Calculated properties

With HSE06 on r2SCAN geometries, we obtain for an O atom (bonded to 2 Ga and 1 Zn; 3.66 Å from the defect) at an O vacancy holding one H (charge -1; as H on metal; the missing O was bonded to 1 Ga and 3 Zn; nearest metals Zn at 2.0 Å, Ga at 2.2 Å, Zn at 2.5 Å, Zn at 2.5 Å and Zn at 2.7 Å) in low-density amorphous InGaZnO4 (5.53 g/cm³) (remark: such values missed their lab check; a learned potential made the glass; it may ionize in a larger cell; metals trap two of the electrons, and in HSE06 such forms are almost never as stable as charge +1) a quadrupole coupling C_Q of ¹⁷O of 5.28 MHz.